Computed values

Calculations on the aqueous cleavage of the Ge-O bond of Ge(OH)3-OSiH3 (a cluster model of SiGe's oxide) by HF2⁻ (1 further explicit water, etchant at 1 mol/L, associative path) with ωB97M-V/SMD//B3LYP-D4 (remark: this method missed its lab check; the change with temperature is unreliable; with so few waters the barrier may be far off) yield a Gibbs energy barrier at 80 °C (largest rise from the reactants or any minimum reached first) of 32.3 kJ/mol and a log10 of the Eyring rate per bond in s⁻¹ (80 °C, 1 mol/L of etchant) of 8.1.
With r2SCAN+rVV10, we obtain for a shorted FeCAP made of (001)-oriented Pca21 Hf₀.₅Zr₀.₅O₂ and (111)-oriented, titanium-terminated TiN electrodes (8 cation planes thick, ordered alloy, rock-salt TiN strained to fit the film, abrupt single-domain model, polarization counted from cubic fluorite, with Pt in place of the metal of the electrode's first plane at its top interface, polarized toward the top interface, planes counted from the interface that the polarization points away from) (remark: not checked against measurements; an electrode reconstructed) an out-of-plane polar cation-anion offset in cation plane 2 of 0.34 Å, an out-of-plane polar cation-anion offset in cation plane 3 of 0.35 Å, an out-of-plane polar cation-anion offset in cation plane 4 of 0.36 Å, an out-of-plane polar cation-anion offset in cation plane 5 of 0.36 Å, an out-of-plane polar cation-anion offset in cation plane 6 of 0.37 Å and an out-of-plane polar cation-anion offset in cation plane 7 of 0.38 Å.
Calculations on a V_O defect in the vicinity of the interface between HfO₂/SiO₂ and Si₀.₇₅Ge₀.₂₅(001) coherently strained to Si (0.3 Å into the Si0.75Ge0.25 from interface 1, the upper (001) face of Si0.75Ge0.25 against SiO2, total charge 0, reaction: Si-Si + H2S → Si-SH + H-Si) with DFT (r2SCAN) (remark: one path at one site in one model; an end point may not be fully relaxed; more than one step, with one saddle converged; not checked against measurements) yield a forward barrier of 1.69 eV.
With HSE06 on r2SCAN geometries, we obtain for heavily Ge-doped InN (P6₃mc) at a doping level of 8.9×10²⁰ cm⁻³ (2.78% of In replaced) (periodic charge-neutral doping, pristine r2SCAN lattice constants, SOC not included) (remark: this method missed its lab check) a calculated change in the band gap (undoped host with as many electrons in jellium) of -0.088 eV, a rise of the absorption edge (undoped host with as many electrons in jellium) of 1.678 eV, an optical effective mass (undoped host with as many electrons in jellium) of 0.381 m_e and a unscreened plasma energy (undoped host with as many electrons in jellium) of 1.80 eV.
Calculations on W-site Sb in amorphous W₆₄B₂₀N₁₆ (site-averaged) with RPBE on r2SCAN geometries (remark: not checked against measurements; a learned potential made the glass; other atoms move most in some hops; some hops don't start from their lowest state; only 2 sites gave a value; sites were chosen for an easy hop of the host's atom) yield a barrier to hop into a neighbouring W vacancy of 0.14 eV.
Calculations on a single Pt adatom on Cu(110) under 3% of biaxial compression with r2SCAN+rVV10 (remark: the adatom is metastable, as it's lower once it enters or rearranges the surface) yield a distance to the nearest Cu atom (at its lowest site) of 2.49 Å, a height above the clean surface's outermost atom (at its lowest site) of 1.27 Å, a Bader charge (at its lowest site) of -0.59 e and a magnitude of its Hirshfeld spin moment (at its lowest site) of 0.00 μB.
Calculations on tellurium substituting for antimony (Te_Sb) in ordered AlSb₀.₁₂₅As₀.₈₇₅ (F-43m) (chemically ordered alloy) with hybrid DFT (HSE06) (remark: this method missed its lab check) yield a highest stable charge of 1 e and a lowest stable charge of 0.00 e.
Calculations on nitrogen substituting for oxygen neighboring a lithium interstitial (N_O–Liᵢ) in quartz (SiO₂) (P3₂21) (charge +1, spin 1/2, about C1 symmetry, nucleus: Si with 3 O at 1.60 to 1.61 Å and 1 N at 1.73 Å, 1.73 Å from the atom with the most spin) with r2SCAN on HSE06 geometries yield a net spin on the atom (in its Voronoi cell) of -0.001 electrons.
Calculations on sulfur substituting for nitrogen neighboring an aluminum vacancy defect (S_N–v_Al) in wurtzite AlN (P6₃mc) (N↑ − N↓ equivalent to 3 μB at q = +1 and 2 μB at q = 0) with hybrid DFT (HSE06) (remark: the spin is unsure; such values missed their lab check) yield an emission width at 0 K (hole capture at charge 0) of 0.56 eV.
Calculations on Mn interstitial at the Lomer dislocation in Si (Fd-3m) (Burgers vector 1/2⟨110⟩, line along ⟨110⟩, glide plane (001), core structure: 5/7 ring, one defect per 15.4 Å of line) with DFT (r2SCAN) (remark: the crystal between the cell's cores is strongly sheared) yield a distance from Mn to its nearest atom (at the core, charge 0) of 2.51 Å, a Löwdin charge of Mn (at the core, charge 0) of 0.90 e, a Hirshfeld moment of Mn (at the core, charge 0) of 3.72 μB, a distance of its best site from the core's centre (charge 0) of 2.0 Å and an excess Voronoi volume of its best site in the clean core (charge 0) of 12.8 %.
With r2SCAN+rVV10, we obtain for CoCp2 adsorbed on bare In0.5Ga0.5As(110) (0.69 intact molecules per nm²) (remark: this method missed its lab check; the alloy is an ordered stand-in) an adsorption energy (negative if bound) of -1.05 eV.
Calculations on the ligand transfer F* + Ga(CH3)3 → CH3* + GaF(CH3)2, which hands CH3 to a top In atom (originally bonded to 6 F) on InF₃(01-12) (1.17 nm² supercell) with rev-vdW-DF2//r2SCAN+rVV10 (remark: not checked against measurements; a ligand has nearly transferred in the adsorbed state) yield an adsorption energy before reaction (negative if bound) of -1.27 eV.
With r2SCAN on HSE06 geometries, we obtain for iron substituting for gallium neighboring tin substituting for gallium (Fe_Ga–Sn_Ga) in wurtzite GaN (charge +1, spin 5/2, about Cs symmetry, nucleus: Ga with 4 N at 1.95 Å, 3.18 Å from the atom with the most spin) a quadrupole coupling eQVzz/h of ⁶⁹Ga of 2.27 MHz and a net spin on the atom (in its Voronoi cell) of 0.011 electrons.
Calculations on the reaction CH₃CH* → CH₃* + CH* on Al/Cu-terminated θ-CuAl₂(101) with harmonic transition-state theory on r2SCAN+rVV10//rev-vdW-DF2 (remark: the same calculation in rev-vdW-DF2 missed its lab check on barriers; the surface itself rearranges) yield a log10 of the forward rate constant in s⁻¹ (200 °C) of -5.3, a log10 of the forward rate constant in s⁻¹ (300 °C) of -2.1, a log10 of the forward rate constant in s⁻¹ (400 °C) of 0.1 and a log10 of the backward rate constant in s⁻¹ (300 °C, per site at unit coverages) of -2.8.
Calculations on the gas-phase dissociation Pt(C2Me2)(CO)2 → Pt(C2Me2)(CO) + CO (C2Me2: 2-butyne) with B2GP-PLYP-D3(BJ)//ωB97X-D3(BJ) (remark: not checked against measurements) yield a bond dissociation energy at 0 K of 1.37 eV.
With r2SCAN+rVV10, we obtain for a single Fe adatom at an A step (with a square microfacet) of Co(0001) an energy at the step's foot relative to the terrace of -0.512 eV.
With DFT (r2SCAN), we obtain for Zn at the Rh(111)/3C-SiC(111) coincidence interface with Si-terminated SiC (solute substitution for Rh at a distance of 1.0 Å from the interface plane, one solute per 0.75 nm², 4:3 surface-cell coincidence, 30° rotation, strain on SiC 0.7% and 0.7%) (remark: not checked against measurements; an idealized interface, with no sites tried inside the SiC) a segregation energy from a substitutional site in bulk Rh (negative if bound) of -0.17 eV.
Calculations on yttrium substituting for zirconium (Y_Zr) in ordered Hf₀.₅Zr₀.₅O₂ (Pc) (N↑ − N↓ equivalent to 1 μB at q = 0 and 0 μB at q = -1) with DD-r2SCAN (remark: the same atoms are lower as another defect; the host also self-traps holes; from an extrapolated curve; such barriers missed their lab check, and real ones can be far lower) yield a classical capture barrier from the configuration-coordinate curves (hole capture at charge -1) of 0.00 eV and a Marcus capture barrier (hole capture at charge -1) of 0.01 eV.
With LC-ωPBE-D3(BJ)/SMD//B3LYP-D4, we obtain for the aqueous oxidation of the Ga-N bond of Ga(OH)2(H2O)-NH2 (a cluster model of GaN) by H2O2 (3 further explicit waters, etchant at 1 mol/L, multistep oxidation) (remark: this method missed its lab check; includes the metal's uptake of water; the metal may hold too few waters) a Gibbs energy of the first transition state relative to the separated reactants (Ga-O forms and 2 H transfers, 25 °C) of 56.4 kJ/mol.
With hybrid DFT (HSE06), we obtain for platinum substituting for indium (Pt_In) in ordered In₀.₂₅Al₀.₇₅P (P-43m) (chemically ordered alloy) (remark: spin-orbit coupling matters here, and is left out; less sure for a partly filled d or f shell; the host's gap may be too narrow) a transition level above valence band (+1/0) of 0.55 eV, a transition level below conduction band (+1/0) of 1.85 eV, a transition level above valence band (0/-1) of 1.35 eV, a transition level below conduction band (0/-1) of 1.05 eV, a transition level above valence band (-1/-2) of 1.86 eV and a transition level below conduction band (-1/-2) of 0.54 eV.
With hybrid DFT (HSE06), we obtain for C on Si's site near the interface of pseudomorphic Si0.75Ge0.25 on Si(001) (2.0 Å into the Si from interface 1, at a site bonded to 4 Si) (remark: one site in one model) a net spin moment (charge state 0) of 0.00 μB, a length of the C atom's shortest bond, to Si (charge state 0) of 2.002 Å and an intrinsic atomic orbital (IAO) charge of the C atom (charge state 0) of -0.82 e.
Calculations on polar orthorhombic (Pca21) Hf0.5Zr0.5O2 with Sr on 3.12% of the cation sites and Ta on 6.25% of the cation sites (stress-free, one quasi-random Zr15Hf14Ta2SrO64 cell, single domain, axis 1 the long one and 3 along the polarization as counted from fluorite) with r2SCAN+rVV10 yield a clamped-ion piezoelectric constant e33 of 0.64 C/m², an internal-strain part of the piezoelectric constant e33 of -2.15 C/m² and a clamped-ion elastic constant C33 of 434 GPa.
With transition-state theory on r2SCAN+rVV10, we obtain for the isolated Co adatom on Au(111) at an A step (square microfacet) (remark: this method missed its lab check on barriers) a rate per path of descending the step by a hop (25 °C) of 120000 s⁻¹, a rate per path of descending the step by a hop (100 °C) of 3.6e+06 s⁻¹, a rate per path of descending the step by a hop (250 °C) of 1.8e+08 s⁻¹ and a rate per path of descending the step by a hop (400 °C) of 1.6e+09 s⁻¹.
With ωB97M-V//r2SCAN+rVV10, we obtain for MoCl5 adsorbed on hydroxylated wurtzite ZnO(0001), with 5.6 bridging OH per nm² (coverage 0.92 per nm², intact) (remark: not checked against measurements; partly dissociated, with a bond stretched by over 18%; the slab has an unscreened polarization field; at best metastable, as a reacted form is lower in r2SCAN+rVV10; a bond of the surface opens) an adsorption energy (negative if bound) of -5.01 eV.
Calculations on germanium substituting for zirconium neighboring yttrium substituting for zirconium (Ge_Zr–Y_Zr) in baddeleyite (ZrO₂) (charge -1, atom: Y with 7 O at 2.17 to 2.40 Å, part of the defect) with DFT (r2SCAN) yield a Bader charge of Y (ground state) of 2.24 e.
Calculations on a C atom (bonded to O and Co; C-O 1.14 Å, C-Co 1.78 Å; one of 3 alike) of intact adsorbed dicobalt hexacarbonyl tert-butylacetylene on bare α-Al2O3(0001) (coverage 0.73 per nm²) with r2SCAN ΔSCF on r2SCAN+rVV10 geometries (remark: not checked against measurements; a bond of the surface opens) yield an initial-state part of the C 1s shift (relative to C bonded to O and Co in gaseous CCTBA, a mean over 6 such atoms) of 0.81 eV.
Calculations on a Ga atom (bonded to 4 O; 2.24 Å from the defect) at an O vacancy holding two H (charge 0; as two H on metals; the missing O was bonded to 2 Ga and 2 Zn; nearest metals Ga at 2.2 Å, Ga at 2.4 Å, Zn at 2.5 Å, Zn at 2.6 Å and Ga at 3.6 Å) in a-Ga-Zn-O (cation ratio Ga:Zn = 2:1) with HSE06 on r2SCAN geometries (remark: such values missed their lab check; a learned potential made the glass) yield a quadrupole coupling C_Q of ⁷¹Ga of -12.6 MHz.
With PBEsol + Landauer transport, we obtain for Mn on the Ni site at the (111) twin boundary in MnP-type NiSi (with 0.88 solute atoms per square nanometre) (remark: the same calculation in r2SCAN missed its lab check on pure metals' clean boundaries; what a magnetic solute adds depends strongly on the functional; may not be converged) a specific resistance added to the clean boundary's of 0.1 fΩ m², a specific resistance of 1.58 fΩ m², a mean electron reflection probability of 49.5 % and a Landauer conductance per area of 0.3140 ×10¹⁵ S/m².
With LAK on r2SCAN geometries, we obtain for an O atom (bonded to 1 Ga and 2 Zn at 1.79 to 1.89 Å) in a-Ga-Zn-O (cation ratio Ga:Zn = 1:1) (undefected host, quenched structure no. 8) (remark: such values missed their lab check; a learned potential made the glass) a quadrupole coupling C_Q of ¹⁷O of 4.02 MHz.
With PBEsol ΔSCF on r2SCAN+rVV10 geometries, we obtain for an F atom (bonded to As of the surface) of reacted XeF2 (split into Xe (with no bond to the surface), F (on Ga) and F (on As)) on clean GaAs(110) slab (coverage = 0.74/nm2) (remark: its lab check passed, but had no case like this; other products may be lower) a core-level F 1s binding energy (from the vacuum level of the adsorbate-free surface, calibrated to one measured line) of 689.30 eV.
With r2SCAN+rVV10, we obtain for the band of the antisymmetric deformation of CH3 bonded to N (mixed with the antisymmetric deformation of CH3 bonded to C; 4 modes per cell) at the reacting site after the step N-H* + Mo(NtBu)2(NMe2)2 → N-Mo(NtBu)2(NMe2)* + HNMe2 on β-Si₃N₄(0001) functionalized with NH₂ at 6.0/nm² and NH at 6.0/nm² (1.5 nm² surface cell) (remark: the product may have lower forms) a share of the named motion in the band of 69 %.
Calculations on a Si dangling bond backed by two O and one Si near the SiO₂/Si(111) interface (1.4 Å into the amorphous SiO2 from interface 1, total charge 0, reaction: Si• + H2O → Si-OH + H) with hybrid DFT (HSE06) (remark: one path at one site in one model; the bonds that change differ from those named; the released atom ends up bonded, not free; an end point may not be fully relaxed; only one step of a longer route, starting from an intermediate; not checked against measurements) yield an energy of the transition state relative to the neutral dangling bond alone and H2O in the gas of -0.29 eV.